Simulation summary

formula; case; theory; remark; Ti 2p3/2 BE (vs. EF, one-point calibration to experiment) [eV]
pristine TiN (100) facet; "surface Ti atom (bonded to 5 N, and to Si of the adsorbate; 0.1 Å below the adsorbate-free surface's top heavy atom) beside reacted SiHCl3 (split into Cl2HSi (on Ti) and Cl (on Ti)), coverage 0.86 per nm²"; r²SCAN ΔSCF on r²SCAN+rVV10 geometries; "its lab check passed, but had no case like this; its calibration, in a metal, may not carry over; other products may be lower"; 454.76
pristine C54 TiSi2(001); "surface Ti atom (bonded to 8 Si, and to Cl and Hf of the adsorbate; level with the adsorbate-free surface's top heavy atom; one of 2 alike) beside intact adsorbed HfCl4, coverage 0.64 per nm²"; r²SCAN ΔSCF on r²SCAN+rVV10 geometries; "its lab check passed, but had no case like this; the thin slab distorts; the surface is metastable, as it has a lower form; partly dissociated, with a bond stretched by over 18%; its calibration, in a metal, may not carry over"; 453.95